{"formula": "zinc-blende gallium arsenide", "case": "Mg_Ga–C_As center", "xc": "hybrid DFT (HSE06)", "remark": "shallow levels aren't counted", "only thermodynamically stable charge state [e]": -2}
{"formula": "diamond-cubic germanium", "case": "P_Ge–N_Ge center", "xc": "hybrid DFT (HSE06)", "remark": "shallow levels aren't counted", "only thermodynamically stable charge state [e]": 0}
{"formula": "diamond cubic silicon", "sg": "Fd-3m", "case": "O_i–Bi_Si center", "xc": "hybrid DFT (HSE06)", "remark": "shallow levels aren't counted", "only thermodynamically stable charge state [e]": 1}